Computed values

According to PBEsol, layered hexagonal AlN co-doped with 8.33 cat% Mg and 8.33 cat% Zr, held flat (pinned to the wurtzite polymorph's (0001) surface mesh, biaxial in-plane strain of +3%, cation disorder from a single Al$_{40}$Mg$_{4}$Zr$_{4}$N$_{48}$ SQS) (remark: not checked against measurements) has an a lattice parameter of 3.278 Å and a cell length c of 4.336 Å.